First-principles data

wurtzite GaN with Mg on 8.33% of the cation sites and O on 8.33% of the anion sites, stress-free, one quasi-random Ga44Mg4N44O4 cell, lowest unconstrained path found for polarization reversal in 48 formula units by r2SCAN+rVV10 (remark: not checked against measurements) -> switching barrier Eb 108.4 meV per formula unit
amorphous In-Ga-Zn-O (In:Ga:Zn = 3:1:1), O atom (bonded to 4 In; 3.12 Å from the defect) at interstitial H (charge -1; as a hydroxyl; nearest metals In at 2.7 Å, In at 2.8 Å, In at 2.9 Å, In at 3.0 Å and Zn at 3.1 Å) by DFT (r2SCAN) (remark: such values missed their lab check; a learned potential made the glass; metals trap two of the electrons, and in HSE06 such forms are almost never as stable as charge +1; includes a lasting rearrangement of the glass) -> ¹⁷O quadrupolar coupling constant C_Q -2.83 MHz, quadrupolar asymmetry parameter ηQ 0.28
ferroelectric o-phase (Pca21) Hf0.5Zr0.5O2 (001) layer between two grounded W (110) contacts, 8 cation planes thick, ordered alloy, bcc W strained to fit the film, abrupt single-domain model, polarization counted from cubic fluorite, with 1/2 O removed for each outermost cation at its top interface, polarized away from the top interface by PBEsol with a finer k-mesh on r2SCAN+rVV10 geometries (remark: the same calculation in HSE06 missed its lab check) -> n-type SBH (polarization away from the interface) 1.37 eV, electron SBH at the interface on the head side of the polarization vector 1.64 eV, EF − EV at the interface that the polarisation points away from 2.68 eV, p-type SBH (polarization into the interface) 2.42 eV
gaseous BBr3(py), name: tribromo(pyridine)boron by ωB97X-D3(BJ) -> ZPVE 2.707 eV